First-principles data

We ran DFT-LDA on YGe₂TaO₈ in I4̄m2 and found that its formation energy is -2.72 eV/atom. We ran DFT (PBEsol) on ZrTi3B2 in Cm and found that its volume is 13.6 Å³/atom. We ran r²SCAN+D3(BJ) on BiSb₅Se₆Te₃ in Cm and found that its mean electron effective mass is 0.12 m_e. We ran r2SCAN meta-GGA on a tin-on-silicon substitution (next to 6 Pt and 3 Ti) in Ti₃Pt₄Si₄ in C2/m (1 in every 12 substituted) and found that its density of states within about 0.4 eV of the Fermi level is 0.499 states/eV per atom. When a neutral gadolinium vacancy defect in GdCu₂O₄ in I4₁/a (28-atom simulation cell) is calculated with DFT (PBEsol), the density of states within about 0.4 eV of the Fermi level is 0.345 states/eV per atom, the spin polarisation near the Fermi level is -2.98 %, the net spin moment of the cell is 20.78 μB and the largest spin moment on one atom is 6.875 μB. We ran r²SCAN+D3(BJ) on a sheet of TiS2I2 in C2/m (1 layer) and found that its calculated smallest direct gap is 1.150 eV. We ran r²SCAN+SOC on MgIrP in Pnma and found that its density of states within about 0.4 eV of the Fermi level is 0.297 states/eV per atom. When an aluminum-on-gallium substitution (site 2 of 3) in Y₂RuNi₃Ga₄ in P4̄m2 (1 in every 16 substituted) is calculated with SG4, the density of states within about 0.4 eV of the Fermi level is 0.602 states/eV per atom. We ran r2SCAN meta-GGA on the (112̄0) face of CoPtNiAl in R3m (4.0-Å-thick slab) (remark: doubtful: it includes the strain energy of another functional's geometry) and found that its surface energy is 1.75 J/m2. When a sheet of Hf3TiS4Se4 in Cm (1 layer) is calculated with HSE03, the electron affinity is 5.21 eV. We ran r2SCAN meta-GGA on a neutral hydrogen interstitial in Mo₂Si₃C₅ in Cm (30-atom simulation cell) (remark: doubtful: the average over energy may be far from the value at the Fermi level itself, and can even change the other way) and found that its density of states within about 0.4 eV of the Fermi level is 0.311 states/eV per atom. We ran r²SCAN+SOC on the (112̄0) face of SrAuP in P6̄m2 (6.4-Å-thick slab) and found that its ionization energy is 3.84 eV. When the (010) face of MgCdZn₃Te₅ in Cm (4.4-Å-thick slab) is calculated with HISS+SOC, the calculated band gap is 3.36 eV. When La₄Ir₂Rh in C2/m is calculated with HSE06 hybrid DFT, the density of states within about 0.2 eV of the Fermi level is 0.502 states/eV per atom. We ran N12 on YRhAu₂ in I4/mmm and found that its density of states within about 0.4 eV of the Fermi level is 0.434 states/eV per atom. When In₃LaY₂Ga₃ in Amm2 is calculated with PET-OMAD-S (machine-learned potential), the volume is 23.0 Å³/atom. We ran SOGGA on a (110) film of Y₂CuGa (ca. 7 Å thick, outermost gallium exchanged for indium) and found that its work function is 3.82 eV. We ran r2SCAN meta-GGA on a neutral Zr vacancy in ZrPd2 in I4/mmm (27-atom cell) and found that its density of states within about 0.4 eV of the Fermi level is 0.572 states/eV per atom. We ran v2-sregTM on MgNi3 in P63/mmc and found that its net magnetic moment is 0.32 μB/atom. When the (101̄0) face of CaCuBi in P6₃mc (8.0-Å-thick slab) is calculated with DFT (PBEsol), the mean distance to the nearest neighbour is 2.722 Å, the distance between the film's outermost nuclei is 6.827 Å and the shortest distance between two atoms is 2.576 Å. We ran r2SCAN meta-GGA on Sr₂ZrPbO₆ in R3 (remark: doubtful) and found that its volume is 14.3 Å³/atom. When Co3NiPt4Se16 in P1 is calculated with HSE06 hybrid DFT (remark: doubtful: it includes the strain energy of another functional's geometry), the energy of mixing from CoPtSe4 and NiPtSe4 in the P1 structure is -10.09 meV/atom. When neutral germanium on the copper site in TaCuGe₂ in P4/nmm (32-atom simulation cell) is calculated with r2SCAN meta-GGA, the density of states within about 0.4 eV of the Fermi level is 0.323 states/eV per atom. When a (10-10) film of Cs₂CaCdI₆ (thickness ≈ 7 Å) is calculated with HISS, the ionization energy is 6.39 eV.